La2Ti2SiO9 [C2/m] / r2SCAN / net spin moment 0.00 Bohr magnetons per atom
cubic nickelous oxide / r2SCAN+rVV10 / net spin moment 0.00 Bohr magnetons per atom
trigonal Zr₂AsN₂ [P3̄m1] / r2SCAN / net spin moment 0.00 Bohr magnetons per atom
trigonal copper(I) antimonide [P3̄] / r2SCAN / net spin moment 0.00 Bohr magnetons per atom
trigonal Y₇Sc₄SbN₁₂ [P3m1] / r2SCANh / net spin moment 0.00 Bohr magnetons per atom
monoclinic palladium iridium oxide (PdIrO₄) [P2/m] / r2SCAN / net spin moment 0.00 Bohr magnetons per atom
tetragonal tungsten silicide (W₂Si) [P4₂/mnm] / r2SCAN / net spin moment 0.00 Bohr magnetons per atom
Cd3SF4 [R-3m] / r2SCAN+rVV10 / net spin moment 0.00 Bohr magnetons per atom
Tm4GaTe3 [P2/c] / PBEsol (remark: 4f moments left out) / net spin moment 0.00 Bohr magnetons per atom
Hg2SnSiP4 [I-4] / r2SCAN / net spin moment 0.00 Bohr magnetons per atom
tetragonal CsRu₄Si₂As₂ [P4/mmm] / r2SCAN / net spin moment 0.00 Bohr magnetons per atom
tetragonal Ba₂Sr₂ZnSc₂HfO₈Te₂ [I4̄m2] / r2SCAN / net spin moment 0.00 Bohr magnetons per atom
hexagonal tungsten molybdenum sulfide (WMoS₄) [P6̄m2] / r2SCAN / net spin moment 0.00 Bohr magnetons per atom
orthorhombic BaAg₂GeS₄ [I222] / r2SCAN / net spin moment 0.00 Bohr magnetons per atom
tetragonal Ca₂CuO₂Br₂ [P4/mnc] / r2SCAN+U+rVV10 / net spin moment 0.00 Bohr magnetons per atom
tetragonal ferrous aluminate [I4₁/amd] / r2SCAN+U / net spin moment 0.00 Bohr magnetons per atom